{"compound": "wurtzite aluminum nitride", "system": "pair made of a Zr dopant on an Al site and a Hf dopant on an Al site, charge +1, spin 1/2, about C1 symmetry, nucleus: Al with 4 N at 1.88 to 1.90 Å, 5.43 Å from the atom with the most spin, mean of 2 alike", "method": "HSE06 hybrid DFT", "quadrupole coupling eQVzz/h of ²⁷Al [MHz]": 2.53, "field-gradient asymmetry η": 0.11, "net spin on the atom (in its Voronoi cell) [electrons]": 0.004, "net s spin on the atom (in its PAW sphere) [electrons]": 0.001, "net p spin on the atom (in its PAW sphere) [electrons]": 0.001}
{"compound": "α-aluminum oxide", "space_group": "No. 167", "system": "pair made of the Al vacancy and an Y dopant on an Al site, charge 0, spin 1/2, about C1 symmetry, nucleus: Al with 6 O at 1.86 to 1.97 Å, part of the defect, 3.64 Å from the atom with the most spin", "method": "HSE06 hybrid DFT", "remark": "a lower, rearranged state exists", "quadrupole coupling eQVzz/h of ²⁷Al [MHz]": 5.11, "field-gradient asymmetry η": 0.84, "net spin on the atom (in its Voronoi cell) [electrons]": 0.000}